reaction Ru(EtCp)(dmpd)* + O* → Ru(cyclo[C(CHCH3)CHCHCHCH])(dmpd)* + OH* on Ru(0001), dmpd: 2,4-dimethylpentadienyl by harmonic transition-state theory on r²SCAN+rVV10//rev-vdW-DF2 (remark: the same calculation in rev-vdW-DF2 missed its lab check on barriers; no saddle, and the path may rise further) -> log10 of the reverse rate coefficient in s⁻¹ per surface site at 300 °C, for unit coverages of the reacting species -19.4
elementary step RhH(PF₃)₂* + * → Rh(PF₃)₂* + H* on Rh(111) by harmonic transition-state theory on optB88-vdW//rev-vdW-DF2 (remark: the same calculation in rev-vdW-DF2 missed its lab check on barriers) -> log10 of the reverse rate coefficient in s⁻¹ per surface site at 300 °C, for unit coverages of the reacting species 12.5
elementary step SiHBr* + * → SiH* + Br* on Mo(111) by harmonic transition-state theory on rev-vdW-DF2 (remark: this method missed its lab check on barriers; no saddle, as the path falls straight to the products; a reactant or product has no intact minimum; further bonds break past the saddle) -> log10 of the reverse rate coefficient in s⁻¹ per surface site at 300 °C, for unit coverages of the reacting species -7.0
the reaction TiCpCl* → TiCl* + (Cp)* on Si-terminated C54-TiSi2(111) by harmonic transition-state theory on r²SCAN+rVV10//rev-vdW-DF2 (remark: the same calculation in rev-vdW-DF2 missed its lab check on barriers; the surface itself rearranges; the saddle is mainly another motion than the bond's breaking) -> log10 of the reverse rate coefficient in s⁻¹ per surface site at 300 °C, for unit coverages of the reacting species 7.7
MoO₂Br_ads → MoOBr_ads + O_ads on silicon-terminated tetragonal MoSi₂(112) by harmonic transition-state theory on rev-vdW-DF2 (remark: this method missed its lab check on barriers) -> log10 of the reverse rate coefficient in s⁻¹ per surface site at 300 °C, for unit coverages of the reacting species 3.4
dissociation step *SiF(CH₃)₃ → *SiF(CH₃)₂ + *CH₃ on the (111) facet of Ir by harmonic transition-state theory on RPBE//rev-vdW-DF2 -> log10 of the reverse rate coefficient in s⁻¹ per surface site at 300 °C, for unit coverages of the reacting species -4.1, log10 of the reaction probability per incident gas molecule at 300 °C -19.6
reaction between adsorbed Al(N(CH₃)₂)3 and adsorbed CuI that yields adsorbed Al(N(CH₃)₂)3I and an adsorbed Cu atom on the Al-terminated (001) surface of θ-CuAl₂ by harmonic transition-state theory on optB88-vdW//rev-vdW-DF2 (remark: the same calculation in rev-vdW-DF2 missed its lab check on barriers; the surface itself rearranges; the saddle is only one stage's, and another may be higher; DFT didn't follow the whole path) -> log10 of the reverse rate coefficient in s⁻¹ per surface site at 300 °C, for unit coverages of the reacting species 3.6
CHNH* dissociation to CNH* and H* on the Mo/N termination of β-Mo₂N(001) by harmonic transition-state theory on r²SCAN+rVV10//rev-vdW-DF2 (remark: the same calculation in rev-vdW-DF2 missed its lab check on barriers; the program warned about an electronic state) -> log10 of the reverse rate coefficient in s⁻¹ per surface site at 300 °C, for unit coverages of the reacting species 8.3
decomposition of chemisorbed or physisorbed CH₃CH₂CH₃ to surface-bound CH₃CHCH₃ and H on Ni/Si-terminated NiSi(111) by harmonic transition-state theory on RPBE//rev-vdW-DF2 -> log10 of the reverse rate coefficient in s⁻¹ per surface site at 300 °C, for unit coverages of the reacting species -3.5, log10 of the reaction probability per incident gas molecule at 300 °C -15.8